Calculated properties

Q: What does r²SCAN give for Zn₂PdMg (space group I4/mmm)?
A: The V_zz at the Mg nucleus is 1.44 ×10²¹ V/m², the η of the EFG at Mg is 0.00, the absolute value of the nuclear quadrupole coupling constant of magnesium is 6.92 MHz, the highest nuclear quadrupole resonance frequency of magnesium is 2.08 MHz, the V_zz at the Pd nucleus is -4.88 ×10²¹ V/m² and the η of the EFG at Pd is 0.00.

Q: What does r2SCAN+rVV10 give for CaHCl₂ (space group C2/m)?
A: The V_zz at the Ca nucleus is 1.72 ×10²¹ V/m², the η of the EFG at Ca is 0.06, the absolute value of the nuclear quadrupole coupling constant of calcium is 1.70 MHz, the highest nuclear quadrupole resonance frequency of calcium is 0.363 MHz, the V_zz at the H nucleus is 3.07 ×10²¹ V/m² and the η of the EFG at H is 0.07.